Formula	Symmetry	Functional	Result
Rb2SrSnO4	I-4, no. 82	hybrid DFT (HSE06)	theoretical E_g (direct) 4.15 eV; theoretical E_gap with SO coupling 4.10 eV; theoretical minimum direct band gap with spin-orbit coupling 4.13 eV
Fe2Al	C2/m, no. 12	DFT (r2SCAN)	cell volume per atom 12.5 A^3/atom
AgInSnTe4	I-4, no. 82	r2SCAN+rVV10	average electron effective mass 0.38 m₀
Tl2PbMgO6	R3	DFT (r2SCAN)	theoretical E_g (direct) 0.53 eV; theoretical E_gap with SO coupling 0.47 eV
CsGdTe2	P6_3/mmc, no. 194	r2SCAN+rVV10	average electron effective mass 0.57 m₀
Sc4IrBi2	I4/mcm	DFT (r2SCAN)	D(E_F) with spin-orbit interaction 0.58 per eV per atom
Nb5Si2Sb	I4/mcm, no. 140	DFT (r2SCAN)	shear modulus G 110 GPa; Young modulus 275 GPa; ν 0.26; D_calc 7.78 g/cm³; bulk modulus 188 GPa; universal anisotropy index (5G_V/G_R + K_V/K_R − 6) 0.03
Mg5TiRh6	Cmmm, no. 65	DFT (r2SCAN)	heat of formation -0.62 eV per atom